HSE06 on r2SCAN geometries run on a-InGaZnO4 (cooling rate 3 K/ps), O atom (bonded to 2 Ga and 1 Zn; 2.65 Å from the defect) at an O vacancy (charge 0; the missing O was bonded to 2 In and 1 Ga; nearest metals Ga at 1.5 Å, In at 1.8 Å, In at 2.4 Å, Zn at 3.2 Å and Zn at 3.2 Å) (remark: such values missed their lab check; a learned potential made the glass) finished: quadrupole coupling C_Q of ¹⁷O = 5.35 MHz